According to r²SCAN, substitutional N on the C site (site 6 of 8) in TiSi7C8 (Cm, monoclinic) (substituted fraction x = 1/16) (remark: doubtful: the moment doesn't fit the electron count, so bands are partly filled on this k-mesh) has a net spin moment of the cell of 0.817 μB and a largest spin moment on one atom of 0.255 μB. According to r²SCAN, a neutral Sn vacancy (site 1 of 2) in Pt12GaSn3 (P4/mmm) (32-atom cell, from the pure elements) has a formation energy of 2.59 eV.